Computed values

Crystal  Symmetry  Functional  Result
PZT 80/20 (Pb5Zr4TiO15)  P1, No. 1  DFT-r2SCAN  energy offset between the first and second valence bands 0.07 eV
TiFeCoZn  Pmmm, No. 47  DFT-r2SCAN  ε2 at 0.5 eV excluding the intraband (Drude) term 39; ε2 at 0.75 eV excluding the intraband (Drude) term 42; ε2 at 1 eV excluding the intraband (Drude) term 50; ε2 at 1.25 eV excluding the intraband (Drude) term 40; ε2 at 1.5 eV excluding the intraband (Drude) term 32; ε2 at 2 eV excluding the intraband (Drude) term 26